Computed values

Calculations on a Ga atom occupying a Sn lattice site (site 2 of 3) in orthorhombic Ge4 Si3 Sn3 (space group Imm2, #44) (1 in 9) with DFT-HSE06 yield an energy of substitution of 0.09 eV.
Calculations on an Al atom occupying an In lattice site in trigonal As3 Ga4 In2 Sb3 (space group P31m, #157) (1 in 6) with DFT-HSE06 yield a calculated width of the largest electronic gap close to EF of 0.341 eV and a calculated occupied-unoccupied gap of 0.341 eV.
With DFT-r2SCAN, we obtain for a neutral Ga vacancy (site 2 of 6) in Ga6PAs2Sb3 (space group P1) (24-atom cell, from the pure elements) (remark: doubtful) an E_f of 2.18 eV.
Calculations on the (010) facet of monoclinic Cd4 Hg1 Te5 (space group Cm, #8) (6.9 Å film) with DFT-PBEsol yield an E_surf of 0.27 J/m².
Calculations on AgCu2PSe4 (space group I-42m) with DFT-r2SCAN yield a mh* (harmonic average over directions) of 0.210 m0.
Calculations on a neutral I antisite on the Ge site in tetragonal Cs2 Ge1 I4 (space group I4/mmm, #139) (35-atom cell) with DFT-r2SCAN yield an avg. 1NN radial relaxation around the defect (+ outward, − inward) of 0.302 Å and a maximum host-atom displacement Δr_max of 0.309 Å.
Calculations on the (100) facet of tetragonal Mn1 Se4 Si1 Tl2 (space group I-42m, #121) (7.9 Å film) with DFT-HSE06 (remark: not the ground state) yield a mean nearest-neighbour distance of 2.553 Å, a film thickness measured between the outermost atomic centers of 6.640 Å and a minimum distance between any two atoms of 2.262 Å.
With OFR2, we obtain for tetragonal Ge1 Te4 Y5 (space group I4/m, #87) (remark: doubtful: it includes the strain energy of another functional's geometry) a ΔHf of -1.44 eV atom⁻¹.
Calculations on a neutral Ar interstitial in trigonal Hf1 I6 Ti1 (space group P-31m, #162) (24-atom cell, from the pure elements) with rVV10 (remark: doubtful) yield an E_f of 1.48 eV.
With MACE-MPA-0 (machine-learned potential), we obtain for V4Rh4Co (space group I4/mmm) a polycrystalline shear modulus in the Voigt-Reuss-Hill approximation of 66.45 GPa, a VRH Young's modulus of 179.2 GPa, an elastic stiffness constant C11 of 247.9 GPa, an elastic stiffness constant C12 of 177.1 GPa, an elastic stiffness constant C13 of 167.7 GPa and an elastic stiffness constant C33 of 250.7 GPa.
With DFT-PBEsol, we obtain for a neutral Rh antisite on the Ti site in tetragonal Nb1 Rh3 Ti2 (space group P4/mmm, #123) (24-atom cell) a DOS within ~0.4 eV of EF of 0.855 states/eV per atom.
Calculations on the (11-20) surface of ScInS2 (space group R-3m) (5.5 Å film) with DFT-PBEsol yield an electron affinity of 3.92 eV.